Computed values

Crystal & Space group & System & Theory & Remark & Result \\
\hline
β-gallium sesquioxide & C2/m & (S$_\text{O}$–v$_\text{Ga}$) defect complex, Ga site with 4 O neighbours at a mean 1.84 Å and O site with 3 Ga neighbours at a mean 1.91 Å, magnetic moment 1 μ_B at q = -2 and 0 μ_B at q = -3 & r2SCAN + one-dimensional multiphonon theory with HSE06 coupling & one charge is never the lowest (negative U); the host also self-traps holes; from an extrapolated curve; other routes probably dominate; such values missed their lab check badly, and real capture can be far faster & direct NMP hole capture cross section, 300 K, charge state -3 2.2e-18 cm² \\
W:MgZnO$_{2}$ (Pmc2₁) at [W] = 6.6×10²⁰ cm⁻³, i.e. 3.12% of the Mg sites & - & ordered alloy, periodic neutral dopants, undoped r2SCAN lattice, site symmetry m, no SOC & LAK on r2SCAN geometries & not checked against measurements; another form is close in energy, and other methods may prefer it & net magnetisation per impurity atom 2.87 Bohr magnetons; on-site magnetic moment of tungsten 1.89 Bohr magnetons; magnetic moment on the ligands of W 0.29 Bohr magnetons \\
monolayer H-MoTe2 on a polar monolayer of α-In2Se3 & - & 2×2 on √3×√3 cells, rotated by 30°, the polar layer strained to fit, as the polar layer's dipole switches from away from H-MoTe2 to toward it & optB86b-vdW & not checked against measurements; rough, as the gap is nearly or fully closed & change in electrostatic potential difference (top vacuum minus bottom vacuum) 1.891 V \\
4H-carborundum & - & (Mg$_\text{Si}$–Ti$_\text{Si}$) defect complex, 4H structure, charge state -1, defect point group C1 & HSE06 at r2SCAN's lattice & - & average Mg–C bond length over 4 bonds to the defect Mg 2.096 Å \\